{"compound": "Mg3Hg2STe4", "space_group": "Cm", "method": "DFT-HSE06", "cell volume per atom [Å3/atom]": 32.1}
{"compound": "CoAsTe", "space_group": "P2_13", "method": "DFT-PBEsol", "cell volume per atom [Å3/atom]": 17.3}
{"compound": "Sn5Si6Ge", "space_group": "P1", "method": "DFT-PBEsol", "cell volume per atom [Å3/atom]": 22.5}
{"compound": "InGa2B2Sb5", "space_group": "R3m", "method": "DFT-PBEsol", "cell volume per atom [Å3/atom]": 25.1}
{"compound": "Ti3RhCo5Ir3", "space_group": "P2/m", "method": "DFT-r2SCAN", "remark": "doubtful: two programs disagree under PBEsol", "cell volume per atom [Å3/atom]": 12.6}
{"compound": "Ba2PbF6", "space_group": "Immm", "method": "PET-MAD-S 1.6 (machine-learned potential)", "cell volume per atom [Å3/atom]": 19.0}
{"compound": "BeZn3Se2S2", "space_group": "Cmm2", "method": "AM05+U", "cell volume per atom [Å3/atom]": 18.9}
{"compound": "Sc2SiTe", "space_group": "R-3m", "method": "PET-OMat-S (machine-learned potential)", "cell volume per atom [Å3/atom]": 23.1}